Computed values

formula; space group; system; method; remark; result
α-cristobalite SiO2(101) with 4.9 single silanols per nm²; -; "band of the bend of OH bonded to La and Si (mixed with the bend of OH bonded to Si; Si-O stretch of OH bonded to Si; one mode per cell) at the reacting site before the step La-O-H* + HfCl4 → La-O-HfCl3* + HCl (earlier: LaCp3 binds at O-H and loses Cp as CpH, then H2O replaces the grafted group's Cp with OH, releasing CpH (twice)), 1.6 nm² cell"; rev-vdW-DF2; "not checked against measurements; other bonds also changed, which the equation doesn't show"; IR intensity per cell from the dynamic dipole normal to the surface 15 km/mol
InP; F-43m; F_i at the 90° In-core Shockley partial, Burgers vector 1/6⟨112⟩, line along ⟨110⟩, glide plane (111), core structure: glide set, with the double-period reconstruction, one defect per 16.7 Å of line; HSE06 on r2SCAN geometries; "the same calculation in r2SCAN missed its lab check in Si; includes the potential of a charged line, which depends on the cell"; "Eb to the dislocation (Eb > 0 attractive), EF − E_VBM = 0.82 eV 1.60 eV; Eb to the dislocation (Eb > 0 attractive), EF − E_VBM = 1.35 eV 0.54 eV"
Ru(0001), with a full layer of H in fcc hollows; -; "C atom (in a molecule with no bond to the surface; bonded to H and 2 C; one of 5 alike) of intact adsorbed benzaldehyde, coverage 0.99 per nm²"; r2SCAN ΔSCF on r2SCAN+rVV10 geometries; not checked against measurements; initial-state part of the C 1s shift (relative to C bonded to H and 2 C in gaseous benzaldehyde, a mean over 5 such atoms, after adding the adsorbate-free surface's work function) 0.25 eV
ligand-exchange pathway from SiHF3 + SiH4 to SiH2F2 + SiH3F in the gas phase; -; -; ωB97X-D3(BJ); -; "Si-H distance (new bond, first product) 1.47 angstrom; Mayer bond order of the new Si-H bond in the first product 0.95; q_Si (Hirshfeld, product 1) 0.53 e; distance between the newly bonded Si and F atoms in the second product 1.61 angstrom; Mayer bond order (MBO) of the newly formed Si–F bond in the second product 1.06; Hirshfeld charge of the silicon atom in the second product 0.43 e"